Compound  Space group  Method  Seebeck coefficient at zero doping and T = 300 K [μV/K]  Seebeck coefficient at zero doping and T = 600 K [μV/K]  Seebeck coefficient at zero doping and T = 900 K [μV/K]
Ca$_{5}$Ga$_{2}$Sb$_{6}$  Pbam, orthorhombic  HSE06 with spin–orbit coupling  -101  -57  -34